GGA-PBE predicts that a neutral lithium antisite on the silver site (LiAg) (next to 1 Bi, 3 In and 10 Li) in rhombohedral intermetallic Li4Ag2InBi (R3m, no. 160) (supercell size: 32 atoms, reference: pure elements) (remark: doubtful: it includes the strain energy of another functional's geometry) has a formation energy of 0.0 eV.